| Compound | System | Method | Average DOS within approximately ±0.2 eV of the Fermi level [states/eV per atom] | Fermi-surface average of v_F [10⁵ m/s] | ΔE vs. the undeformed cell [meV atom⁻¹] | Mean biaxial stress (tension positive) [GPa] |
|---|---|---|---|---|---|---|
| B2 RuAl | -3% isotropic strain within the (001) plane | GGA-PBEsol | 0.728 | 5.863 | 27.95 | -11.42 |